First-principles data

- 4H-silicon carbide [P63mc], Hg_Si, energetically preferred configuration in each charge state: DFT (r2SCAN) (remark: not checked against measurements) V_rel (q = -2, E_F = VBM) 12.3 Å^3, charge-state -2 relaxation volume, Fermi level pinned to the conduction band edge 11.6 Å^3, ∂E^f/∂ε_biax, (001) plane, tensile ε > 0, q = -2, E_F = VBM -246 meV/%, dE^f/dε under [100] uniaxial tension, charge state -2, E_F = E_V -99 meV/%
- titanium aluminide [P4/mmm], bound S–vacancy pair, with the vacancy on the Al site,, S coordinated by 8 Ti and 4 Al: DFT (r2SCAN) (remark: run without spin, though r2SCAN would give the crystal moments; rough, from a coarse k-mesh) V_rel -4.0 Å^3
- L12 Al3Sc [Pm-3m], Y on Sc's site: RPBE (remark: not checked against measurements) V_rel 8.2 Å^3, strain derivative of the formation energy under tensile biaxial strain in the (001) plane -67 meV/%, slope of defect formation energy vs. axial tensile strain, uniaxial stress in the [100] direction -27 meV/%
- baddeleyite (zirconium dioxide), Ga_i, at the energy minimum of the migration path: DFT (PBEsol) (remark: a rival form or path lies close; not checked against measurements) V_rel (q = +3, E_F = VBM) 7.0 Å^3, charge-state +3 relaxation volume, Fermi level pinned to the conduction band edge 9.8 Å^3
- rock-salt magnesia, C_O, energetically preferred configuration in each charge state: DFT (r2SCAN) (remark: not checked against measurements) relaxation volume in charge state 0 6.8 Å^3
- cubic diamond (carbon), (Si_C + v_C) complex, at the energy minimum of the migration path: hybrid DFT (HSE06) (remark: the same calculation in r2SCAN missed its lab check) V_rel (q = -2, E_F = VBM) 3.1 Å^3, charge-state -2 relaxation volume, Fermi level pinned to the conduction band edge 1.4 Å^3
- zinc-blende GeSi, C_i, ordered phase of the alloy, minimum-energy defect configuration at each q: DD-r2SCAN (remark: not checked against measurements) V_rel (q = +1, E_F = VBM) 11.0 Å^3, charge-state +1 relaxation volume, Fermi level pinned to the conduction band edge 8.4 Å^3, biaxial strain coefficient of the defect formation energy ((001) plane, tensile positive), lowest value over all orientations, charge state +1, Fermi energy at the valence-band edge -155 meV/%, (dE_f/dε_∥)_max over orientations, (001) biaxial strain, tension positive, q = +1, E_F = E_VBM 76 meV/%, strain sensitivity of the defect formation energy under [110] uniaxial tensile stress, signed minimum over orientations (q = +1, Fermi level at VBM) -75 meV/%, formation energy change per unit tensile strain under [110] uniaxial stress, highest value over orientations, q = +1, E_F at the valence band maximum 95 meV/%
- HZO [Pc], (v_Hf + H_i) complex, ordered phase of the alloy, minimum-energy defect configuration at each q: DFT (r2SCAN) (remark: not checked against measurements) V_rel (q = -1, E_F = VBM) 4.7 Å^3, charge-state -1 relaxation volume, Fermi level pinned to the conduction band edge 2.7 Å^3, ∂E^f/∂ε_biax, (001) plane, tensile ε > 0, q = -1, E_F = VBM -5 meV/%, dE^f/dε under [100] uniaxial tension, charge state -1, E_F = E_V 67 meV/%
- wurtzite gallium(III) nitride [P63mc], Cu_Ga, energetically preferred configuration in each charge state: DFT (r2SCAN) (remark: not checked against measurements) relaxation volume in charge state 0 0.2 Å^3, biaxial strain coefficient of the formation energy, (001) plane, tensile strain positive, charge state q = 0 -30 meV/%, strain derivative of the defect formation energy for uniaxial stress along [100] (tensile strain positive), charge state 0, minimum over defect orientations -47 meV/%, maximum ∂E_form/∂ε over orientations, uniaxial tension along [100] with lateral relaxation, charge state 0 8 meV/%
- zinc-blende aluminum arsenide [F-43m], (v_As + H_i) complex, energetically preferred configuration in each charge state: DFT (r2SCAN) (remark: not checked against measurements) relaxation volume in charge state 0 -16.7 Å^3, lower bound over defect orientations of the formation energy change per unit tensile biaxial strain in the (001) plane, defect charge 0 3 meV/%, maximum dE_f/dε over defect orientations for biaxial tensile strain in the (001) plane, charge state 0 241 meV/%, strain derivative of the defect formation energy for uniaxial stress along [110] (tensile strain positive), charge state 0, minimum over defect orientations 2 meV/%, maximum ∂E_form/∂ε over orientations, uniaxial tension along [110] with lateral relaxation, charge state 0 128 meV/%
- diamond cubic Si [Fd-3m], interstitial vanadium (V, which isn't a vacancy), in its lowest form at each charge: DD-r2SCAN (remark: the spin is unsure) V_rel (q = +1, E_F = VBM) 6.9 Å^3, charge-state +1 relaxation volume, Fermi level pinned to the conduction band edge 4.1 Å^3, ∂E^f/∂ε_biax, (001) plane, tensile ε > 0, q = +1, E_F = VBM -54 meV/%, dE^f/dε under [110] uniaxial tension, charge state +1, E_F = E_V -25 meV/%
- HfSiO4 [I41/amd], interstitial Al, in the lowest form on its migration path: hybrid DFT (HSE06) (remark: not checked against measurements) V_rel (q = +3, E_F = VBM) 9.0 Å^3, charge-state +3 relaxation volume, Fermi level pinned to the conduction band edge 20.8 Å^3
- hafnia [Pca21], Sc_Hf, energetically preferred configuration in each charge state: DD-r2SCAN (remark: not checked against measurements) V_rel (q = -1, E_F = VBM) 1.0 Å^3, charge-state -1 relaxation volume, Fermi level pinned to the conduction band edge -0.8 Å^3, ∂E^f/∂ε_biax, (001) plane, tensile ε > 0, q = -1, E_F = VBM -8 meV/%, dE^f/dε under [100] uniaxial tension, charge state -1, E_F = E_V 20 meV/%
- wurtzite aluminum nitride, (Ge_Al + N_i) complex, energetically preferred configuration in each charge state: DD-r2SCAN (remark: not checked against measurements) V_rel (q = +1, E_F = VBM) 11.6 Å^3, charge-state +1 relaxation volume, Fermi level pinned to the conduction band edge 18.6 Å^3, ∂E^f/∂ε_biax, (001) plane, tensile ε > 0, q = +1, E_F = VBM -223 meV/%, strain sensitivity of the defect formation energy under [100] uniaxial tensile stress, signed minimum over orientations (q = +1, Fermi level at VBM) -113 meV/%, formation energy change per unit tensile strain under [100] uniaxial stress, highest value over orientations, q = +1, E_F at the valence band maximum -12 meV/%
- zinc-blende InP [F-43m], interstitial Mg, in the lowest form on its migration path: DFT (PBEsol) (remark: the same calculation in r2SCAN missed its lab check) V_rel (q = +2, E_F = VBM) 19.9 Å^3, charge-state +2 relaxation volume, Fermi level pinned to the conduction band edge 45.6 Å^3
- bixbyite In2O3 [Ia-3], Si on In's site, in its lowest form at each charge: DFT (r2SCAN) (remark: not checked against measurements) V_rel (q = +1, E_F = VBM) -15.7 Å^3, charge-state +1 relaxation volume, Fermi level pinned to the conduction band edge -10.3 Å^3, ∂E^f/∂ε_biax, (001) plane, tensile ε > 0, q = +1, E_F = VBM 166 meV/%, strain sensitivity of the defect formation energy under [110] uniaxial tensile stress, signed minimum over orientations (q = +1, Fermi level at VBM) 37 meV/%, formation energy change per unit tensile strain under [110] uniaxial stress, highest value over orientations, q = +1, E_F at the valence band maximum 76 meV/%
- hcp ruthenium metal [P63/mmc], S_Ru: DFT (PBEsol) (remark: this method missed its lab check) V_rel 0.9 Å^3, strain derivative of the formation energy under tensile biaxial strain in the (001) plane 16 meV/%, slope of defect formation energy vs. axial tensile strain, uniaxial stress in the [100] direction 6 meV/%
- β-silicon nitride, Sn_i, at the energy minimum of the migration path: DFT (PBEsol) (remark: not checked against measurements) V_rel (q = +2, E_F = VBM) 6.9 Å^3, charge-state +2 relaxation volume, Fermi level pinned to the conduction band edge 11.2 Å^3
- rutile germania, (v_O + v_O) complex, energetically preferred configuration in each charge state: DD-r2SCAN (remark: not checked against measurements) relaxation volume in charge state 0 1.5 Å^3, biaxial strain coefficient of the formation energy, (001) plane, tensile strain positive, charge state q = 0 -108 meV/%, dE_f/dε (uniaxial stress ∥ [100], tensile ε > 0, q = 0) -28 meV/%
- ruthenium monosilicide [Pm-3m], O_i: DFT (r2SCAN) ΔV_rel, 216-site supercell 11.9 Å^3, nearest defect atom–Si distance 1.71 Å, QTAIM charge of the O defect atom -1.66 e
- face-centered cubic gold, Zn_Au: DFT (PBEsol) (remark: this method missed its lab check) V_rel -2.7 Å^3, strain derivative of the formation energy under tensile biaxial strain in the (111) plane 19 meV/%, slope of defect formation energy vs. axial tensile strain, uniaxial stress in the [100] direction 2 meV/%
- nickel monoaluminide [Pm-3m], bound H–vacancy pair, with the vacancy on the Al site,, H coordinated by 2 Ni and 2 Al, one Ni atom displaced from its own site onto the Al sublattice: DFT (r2SCAN) (remark: rough, from a coarse k-mesh) V_rel -4.3 Å^3
- α-aluminum oxide [R-3c], Hf_Al, energetically preferred configuration in each charge state: DD-r2SCAN (remark: not checked against measurements) V_rel (q = +1, E_F = VBM) 10.2 Å^3, charge-state +1 relaxation volume, Fermi level pinned to the conduction band edge 18.2 Å^3, ∂E^f/∂ε_biax, (001) plane, tensile ε > 0, q = +1, E_F = VBM -225 meV/%, dE^f/dε under [100] uniaxial tension, charge state +1, E_F = E_V -80 meV/%
- CsCl-type ruthenium aluminide, Pt_Ru: RPBE (remark: not checked against measurements) V_rel 1.1 Å^3, strain derivative of the formation energy under tensile biaxial strain in the (001) plane -14 meV/%, slope of defect formation energy vs. axial tensile strain, uniaxial stress in the [100] direction -5 meV/%
- cubic Y2O3 [Ia-3], F on O's site next to interstitial H, in its lowest form at each charge: hybrid DFT (HSE06) (remark: the pair may not be bound; not checked against measurements) V_rel (q = +2, E_F = VBM) 5.0 Å^3, charge-state +2 relaxation volume, Fermi level pinned to the conduction band edge 14.3 Å^3, biaxial strain coefficient of the defect formation energy ((001) plane, tensile positive), lowest value over all orientations, charge state +2, Fermi energy at the valence-band edge -71 meV/%, (dE_f/dε_∥)_max over orientations, (001) biaxial strain, tension positive, q = +2, E_F = E_VBM -16 meV/%, strain sensitivity of the defect formation energy under [110] uniaxial tensile stress, signed minimum over orientations (q = +2, Fermi level at VBM) -36 meV/%, formation energy change per unit tensile strain under [110] uniaxial stress, highest value over orientations, q = +2, E_F at the valence band maximum 7 meV/%
- hexagonal La2O3 [P-3m1], N on O's site next to a vacancy of La, in its lowest form at each charge: DD-r2SCAN (remark: not checked against measurements) V_rel (q = +2, E_F = VBM) 6.9 Å^3, charge-state +2 relaxation volume, Fermi level pinned to the conduction band edge 7.9 Å^3, ∂E^f/∂ε_biax, (001) plane, tensile ε > 0, q = +2, E_F = VBM 82 meV/%, strain sensitivity of the defect formation energy under [100] uniaxial tensile stress, signed minimum over orientations (q = +2, Fermi level at VBM) 14 meV/%, formation energy change per unit tensile strain under [100] uniaxial stress, highest value over orientations, q = +2, E_F at the valence band maximum 17 meV/%
- InGaZnO4 [P2/m], Au on Ga's site, with its cations ordered, in its lowest form at each charge: DFT (r2SCAN) (remark: not checked against measurements) V_rel (q = +1, E_F = VBM) 9.6 Å^3, charge-state +1 relaxation volume, Fermi level pinned to the conduction band edge 12.7 Å^3
- TiSi2 [Cmcm], F trapped at a vacancy of Ti, F next to 1 Si, host Si displaced off the lattice sites: DFT (r2SCAN) (remark: rough, from a coarse k-mesh) V_rel 1.1 Å^3
- niobium disilicide [P6222], Cu_Si: DFT (r2SCAN) ΔV_rel, 243-site supercell 1.3 Å^3, nearest defect atom–Si distance 2.50 Å, QTAIM charge of the Cu defect atom -0.30 e
- Rh [Fm-3m], Pd on Rh's site: RPBE (remark: the same calculation in PBEsol missed its lab check) V_rel 1.3 Å^3, strain derivative of the formation energy under tensile biaxial strain in the (111) plane -29 meV/%, slope of defect formation energy vs. axial tensile strain, uniaxial stress in the [100] direction -8 meV/%
- fluorite-type nickel disilicide, S_Ni: RPBE (remark: not checked against measurements) V_rel 12.9 Å^3, strain derivative of the formation energy under tensile biaxial strain in the (001) plane -64 meV/%, slope of defect formation energy vs. axial tensile strain, uniaxial stress in the [100] direction -19 meV/%
- zirconium disilicide [Cmcm], interstitial H diffusion, highest saddle point for diffusion in the (010) plane, H coordinated by 2 Si and 1 Zr: DFT (r2SCAN) (remark: rough, from a coarse k-mesh) V_rel 3.5 Å^3